With ωB97M-V//r2SCAN+rVV10, we obtain for Co(CO)3(NO) adsorbed on bare monoclinic HfO2(-111) (coverage 0.76 per nm², intact) (remark: not checked against measurements) an adsorption energy (negative if bound) of -1.50 eV.
Calculations on an O atom (neighbours Ga at 1.87 Å (which has 4 O), Ga at 1.95 Å (6 O), In at 2.07 Å (5 O)) in amorphous InGaZnO₄ generated with a cooling rate of 3 K/ps (pristine, quenched model 5, 1 eV broadening, energies calibrated against the measured ZnO peak) with r2SCAN with half a core hole (remark: such values missed their lab check; a learned potential made the glass) yield an onset of the O K-edge absorption (where the cross-section reaches 0.25 Mb) of 532.14 eV, a centroid of the O K-edge absorption (over 528 to 548 eV) of 539.05 eV, a peak energy of the O K-edge absorption (1st of 5 peaks) of 535.1 eV, a peak energy of the O K-edge absorption (2nd of 5 peaks) of 537.4 eV, a peak energy of the O K-edge absorption (3rd of 5 peaks) of 539.9 eV and a peak energy of the O K-edge absorption (4th of 5 peaks) of 541.3 eV.
Calculations on tin diffusing by the vacancy mechanism in trimolybdenum silicide (Pm3̄n, #223) (replacing molybdenum, with a molybdenum-site vacancy as its partner) with PBEsol on r2SCAN geometries (remark: not checked against measurements) yield a solute-vacancy binding energy (positive if they attract) of 1.65 eV.
Calculations on an O atom (bonded to 2 Ga and 1 Zn at 1.83 to 2.02 Å) in amorphous Ga-Zn oxide (Ga:Zn = 5:1) (defect-free, quenched sample 8) with HSE06 on r2SCAN geometries (remark: such values missed their lab check; a learned potential made the glass) yield a quadrupole coupling C_Q of ¹⁷O of 5.65 MHz.
Calculations on the gas-phase reaction CH3CH2SH + SiCl(OSiH3)3 → HCl + Si(OSiH3)3(SCH2CH3) (second reactant: a molecular model of a chloride; surface modeled: silica) with transition-state theory with Eckart tunneling on PW6B95-D3(BJ)//ωB97X-D3(BJ) (remark: not checked against measurements) yield a log10 of the rate constant in cm³ molecule⁻¹ s⁻¹ (100 °C, high-pressure limit) of -30.8, a log10 of the rate constant in cm³ molecule⁻¹ s⁻¹ (200 °C, high-pressure limit) of -27.8, a log10 of the rate constant in cm³ molecule⁻¹ s⁻¹ (300 °C, high-pressure limit) of -25.8 and a log10 of the rate constant in cm³ molecule⁻¹ s⁻¹ (400 °C, high-pressure limit) of -24.3.
Calculations on an O atom (bonded to 1 In, 1 Ga and 1 Zn; 2.72 Å from the defect) at an O vacancy with one H 3.3 Å away (charge -1; as H on metal; the missing O was bonded to 3 In and 1 Zn; the metals nearest to the vacant site are In at 1.7 Å, In at 2.1 Å, In at 2.5 Å, In at 2.7 Å and Zn at 3.7 Å) in a-InGaZnO (In:Ga:Zn = 3:1:2) with DFT-r2SCAN (remark: not checked against measurements; a learned potential made the glass; it may ionize in a larger cell; metals trap two of the electrons, and in HSE06 such forms are almost never as stable as charge +1; without the cell's charged background, about 0.2 eV higher per unit of positive charge; with the core hole its sign may differ) yield an initial-state O 1s binding-energy shift (relative to its element's mean in the defect-free film) of -0.31 eV and an initial-state O 1s binding-energy shift (relative to the same atom without the defect) of 0.09 eV.
Calculations on the gas-phase dissociative ionization e⁻ + Pt(CO)2(PMe3) → Pt(CO)(PMe3)⁺ + CO + 2 e⁻ with PBE0-D3(BJ)//ωB97X-D3(BJ) (remark: not checked against measurements) yield a thermochemical threshold energy at 0 K of 8.50 eV.
Calculations on C₂H₄ on Ge(100)-(2×1) with each dimer atom capped by a single Cl (undissociated, 0.78 molecules/nm²) with r2SCAN+rVV10 (remark: at best metastable, as a reacted form is lower in r2SCAN+rVV10) yield a shortest nonbonded distance from adsorbate H to surface Cl of 3.09 Å, a largest change in C-C bond length on adsorption of 0.001 Å and a largest change in C-H bond length on adsorption of 0.001 Å.
Calculations on an oxygen-on-arsenic substitution (OAs) in ZB gallium arsenide (charge +1, C3v symmetry, local vibrational mode: the 2nd highest of 2) with HSE06 at r2SCAN's lattice (remark: may lie within the host's longitudinal optical band) yield a harmonic wavenumber (64-site cell, one k-point) of 296 cm-1.
Calculations on Cl-doped amorphous Ga-Zn-O (one Cl_O, Ga:Zn = 2:1) (site: O, original bonds: O–Ga 1.87 Å, O–Ga 1.90 Å, O–Ga 1.94 Å) with DFT-r2SCAN (remark: a learned potential made the glass; not checked against measurements; one site in one model) yield a Fermi level, counted upwards from the conduction band minimum, at which the ion takes two electrons and parts into a neutral O vacancy and a distant ion (charge +1) of 0.05 eV.
With rev-vdW-DF2, we obtain for the band of the Ti-O stretch of OH bonded to Ti (the lower in wavenumber of 2 such; 3 modes per cell) on hydroxylated anatase TiO₂(001) surface (4.7 terminal OH/nm²) (simulation cell of 1.3 nm²) (remark: such values missed their lab check in r2SCAN+rVV10; the real surface's full reconstruction is left out) a harmonic wavenumber (intensity-weighted mean) of 630 cm-1.
Calculations on a Σ = 13 (320)[001] symmetrical tilt grain boundary decorated with phosphorus in face-centred cubic Cu (dopant on Cu site, 4.34 dopant atoms/nm²) with PBEsol + Landauer transport (remark: the same calculation in r2SCAN missed its lab check on pure metals' clean boundaries; the solute changed the boundary's structure; may not be converged) yield a specific resistance added to the clean boundary's of 0.395 fΩ m², a specific resistance of 0.511 fΩ m², a mean electron reflection probability of 37.4 % and a Landauer conductance per area of 0.7316 ×10¹⁵ S/m².